HSE06 predicts that the (11-20) surface of SrGaSiH (P3m1) (8.3 Å film) (remark: doubtful: it includes the strain energy of another functional's geometry) has a surface energy of 0.86 J m-2. r²SCAN-L gives CaYCuTe3 (P2_1/m, #11) a computed lowest direct bandgap of 0.673 eV. r²SCAN gives LaCuAl3 (Fmm2, #42) a lattice parameter along the a axis of 6.060 Å, a cell parameter along the b axis of 6.062 Å, a lattice constant c of 10.67 Å, a mass per unit volume of 4.802 g/cm3, a mean NN distance of 2.598 Å and an average distance between Al and its 4 nearest neighbours of 2.612 Å. HSE06 gives a manganese-for-iron substitution in τ4-FeAl3Si2 (Pbcn, #60) (1 in 4) a density of states N(E) averaged over approximately E_F ± 0.4 eV of 0.213 states/eV per atom. HSE06 gives BaZnO2 (P3_121, #152) a Voigt–Reuss–Hill shear modulus of 37.17 GPa, a Hill-averaged Young's modulus of 98.23 GPa, a c11 of 140.6 GPa, a c12 of 73.30 GPa, a c13 of 66.34 GPa and a c33 of 132.6 GPa. HSE06 gives the (110) surface of CaAuGa (C2/m) (7.8 Å film) (remark: doubtful: it includes the strain energy of another functional's geometry) a surface energy of 1.18 J m-2. r²SCAN+D4 gives the (010) face of RbAuSeS2 (C2/c, #15) (12.4 Å film) a conduction band minimum below the vacuum level of 2.58 eV. HISS+SOC gives HfNi2Cu (I4/mmm, #139) a density of states N(E) averaged over approximately E_F ± 0.2 eV of 0.286 states/eV per atom and a mean carrier speed at the Fermi energy of 6.526 10⁵ m/s. HISS+SOC gives a (110) film of ScAuZnAl (about 9 Å thick, with Hg for the outermost Zn) a work function Φ of 4.28 eV. HISS predicts that a neutral F vacancy in BaRuO4F (C2/m) (28-atom cell) has a net spin magnetization integrated over the cell of 5 μB. HSE06 predicts that the (110) face of Hf2TaMoSi2 (Pmc2_1, #26) (9.7 Å film) has a density of states N(E) averaged over approximately E_F ± 0.2 eV of 0.409 states/eV per atom. r²SCAN predicts that the (010) face of OI-HfO2 (15.0 Å film) has a conduction band minimum below the vacuum level of 3.06 eV. In the lab, HfO2 (phase not stated) shows an electron affinity of 2.7 eV. HSE06 predicts that the (11-20) face of CsLaTe2 (R3m, #160) (4.7 Å film) has a computed lowest direct bandgap of 3.049 eV. PBEsol predicts that a thin (10-11)-oriented layer of Cr2Pd2C (about 7 Å thick (on the ordered crystal's own axes)) (remark: doubtful) has a lattice parameter along the a axis of 2.775 Å, a cell parameter along the b axis of 17.31 Å, a mean NN distance of 2.198 Å and an out-of-plane distance between the outermost atoms of 6.108 Å. PBEsol predicts that Co2PdNi (P-6m2, #187) has a lattice parameter along the a axis of 2.567 Å and a lattice constant c of 16.32 Å. HSE06 predicts that a germanium-for-silicon substitution (next to 6 Ti) in WTi5C4Si2 (P3m1, #156) (1 in 8) has a substitution energy of -0.06 eV.